Crystal	System	Theory	Remark	Thermodynamically stable charge state for all Fermi levels in the Al₀.₂₅Ga₀.₇₅N gap [e]
N dangling bond (two Si back-bonds) carrying added H in the interface region of Si₃N₄ on polar Al₀.₂₅Ga₀.₇₅N	5.3 Å into the amorphous Si3N4 from interface 1, the metal face, (0001), of Al0.25Ga0.75N against Si3N4	DFT (r2SCAN)	one site in one model; shallow levels aren't counted; a lower structure may be missing; a form with H as a separate proton is probably lower	0.00
Ga on Si's site near the interface of SiO2 on the polar faces of Al0.25Ga0.75N	6.0 Å into the amorphous SiO2 from interface 1, the metal face, (0001), of Al0.25Ga0.75N against SiO2, at a site bonded to 4 O	TASK	one site in one model; shallow levels aren't counted; includes a wider rearrangement of the stack	-1